gaseous P(SMe)3⁺, doublet, cation of: tris(methanethiolato)phosphine by ωB97X-D3(BJ) → charge on the P atom from Hirshfeld population analysis (HPA) 0.24 e, Hirshfeld charge on each methanethiolato ligand 0.25 e, P Hirshfeld spin population 0.42, Hirshfeld spin population on each methanethiolato ligand 0.19
gaseous P(NEt2)2(OH)⁺, doublet, cation of: bis(diethylamino)(hydroxy)phosphine by ωB97X-D3(BJ) → charge on the P atom from Hirshfeld population analysis (HPA) 0.45 e, least positive Hirshfeld charge on one diethylamido ligand 0.21 e, most positive Hirshfeld charge on one diethylamido ligand 0.31 e, Hirshfeld charge on the OH ligand 0.02 e, P Hirshfeld spin population 0.47, lowest Hirshfeld spin population on one diethylamido ligand 0.11